monoclinic TeSe2 in C2 by HSE06+D3(BJ) -> computed Eg (direct) 1.090 eV, isotropic shear modulus μ (Hill approximation) 19.44 GPa, Young's modulus E in the Hill approximation 47.72 GPa, Hill-averaged Poisson ratio 0.227
V2S5 in P21/m by HSE06+D3(BJ) (remark: doubtful) -> computed Eg (direct) 0.448 eV